Calculated properties

1. reaction Ir(MeCp)(cod)* + O* → Ir(cyclo[C(CH2)CHCHCHCH])(cod)* + OH* on Ir(111) precovered with 7.4 O per nm², 1.61 nm² cell, cod: 1,5-cyclooctadiene: harmonic transition-state theory on r2SCAN+rVV10//rev-vdW-DF2 (remark: the same calculation in rev-vdW-DF2 missed its lab check on clean surfaces' barriers; includes a transfer of charge that depends on the cell, and is probably overstated; the barrier may be too high, as the path starts above the reactants' lowest state; may be too fast, as any rise to the separated fragments isn't counted) log10 of the forward rate constant in s⁻¹ (200 °C, per site at unit coverages) 0.7, log10 of the forward rate constant in s⁻¹ (300 °C, per site at unit coverages) 2.8, log10 of the forward rate constant in s⁻¹ (400 °C, per site at unit coverages) 4.3
2. the reaction CH3OH* → CH2OH* + H* on Rh(211) precovered with 1.7 (EtCp) per nm², 1.78 nm² cell: harmonic transition-state theory on optB88-vdW//rev-vdW-DF2 (remark: the same calculation in rev-vdW-DF2 missed its lab check on clean surfaces' barriers) log10 of the forward rate constant in s⁻¹ (200 °C) 6.3, log10 of the forward rate constant in s⁻¹ (300 °C) 7.2, log10 of the forward rate constant in s⁻¹ (400 °C) 7.9, log10 of the backward rate constant in s⁻¹ (300 °C, per site at unit coverages) 5.5
3. reaction Ru(Me-amd)2(CO)2* → Ru(Me-amd)(CO)2* + Me-amd* on Ru(0001) precovered with 15.7 Zn per nm², 1.59 nm² cell, Me-amd: N,N'-dimethylacetamidinate: harmonic transition-state theory on RPBE//rev-vdW-DF2 (remark: DFT didn't follow the whole path; may be too fast, as any rise to the separated fragments isn't counted; the reactant is unbound in this method, so this means little) log10 of the forward rate constant in s⁻¹ (200 °C) -5.4, log10 of the forward rate constant in s⁻¹ (300 °C) -2.7, log10 of the forward rate constant in s⁻¹ (400 °C) -0.8
4. MoF5* + Si* → MoF4* + SiF* on Mo(110) predosed to 10.7 Si per nm², slab cell with a surface area of 1.12 nm²: harmonic transition-state theory on RPBE//rev-vdW-DF2 (remark: a ligand has nearly left the adsorbed molecule; an adsorbed state may be short-lived; the surface itself rearranges; the path may rise further; only an estimate, as no saddle converged; may be too fast, as any rise to the separated fragments isn't counted) log10 of the forward rate constant in s⁻¹ (200 °C, per site at unit coverages) -2.8, log10 of the forward rate constant in s⁻¹ (300 °C, per site at unit coverages) -0.3, log10 of the forward rate constant in s⁻¹ (400 °C, per site at unit coverages) 1.5